- 4H-carborundum, Cl$_{\mathrm{C}}$–Va$_{\mathrm{Si}}$, 4H polytype, charge +1, spin 1, on the hexagonal site of Si and the quasi-cubic site of C, about Cs symmetry, nucleus: C with 3 Si at 1.83 to 1.84 Å, with the most spin, mean of 2 alike: r2SCAN on HSE06 geometries net unpaired spin inside the atomic Voronoi polyhedron 0.564 electrons
- diamond cubic elemental silicon, Os$_{\mathrm{i}}$, charge -1, spin 1/2, about D2d symmetry, nucleus: Si with 4 Si at 2.35 to 2.36 Å, 4.48 Å from the atom with the most spin, mean of 4 alike: r2SCAN on HSE06 geometries net unpaired spin inside the atomic Voronoi polyhedron 0.002 electrons
- monoclinic hafnium(IV) oxide in P2$_{1}$/c, no. 14, N$_{\mathrm{O}}$–Va$_{\mathrm{O}}$, charge 0, spin 1/2, on the O site with 4 Hf at a mean 2.20 Å and the O site with 3 Hf at a mean 2.08 Å, about C1 symmetry, nucleus: Hf with 7 O at 2.05 to 2.25 Å, 3.37 Å from the atom with the most spin: DD-PBE0 on HSE06 geometries net unpaired spin inside the atomic Voronoi polyhedron 0.005 electrons